Task: estimate the r2SCAN result for Heusler YbPd2Sn.
Answer: shear modulus 31.3 GPa, modulus of elasticity in tension 85.9 GPa, Poisson's ratio (μ) 0.37, density ρ 11.1 g/cm^3, bulk modulus of elasticity 111 GPa and universal elastic anisotropy index 0.15

Q: What does r2SCAN give for Ca2CoPt3Si4 [P-4m2, tetragonal]?
A: The shear modulus is 51.9 GPa, the modulus of elasticity in tension is 138 GPa, the Poisson's ratio (μ) is 0.33, the density ρ is 8.24 g/cm^3, the bulk modulus of elasticity is 130 GPa and the universal elastic anisotropy index is 0.27.